First-principles data

crystal & space group & system & method & result \\
\hline
Ti$_2$InN MAX phase & - & +1.5% biaxial strain parallel to (0001) & TPSS & average DOS within approximately ±0.2 eV of the Fermi level 0.628 states/eV per atom \\
PbHgSe$_2$ & Amm2, no. 38 & under an applied pressure of 1 GPa & SCAN & average DOS within approximately ±0.2 eV of the Fermi level 0.301 states/eV per atom; ⟨v$_F$⟩ 4.273 10⁵ m/s \\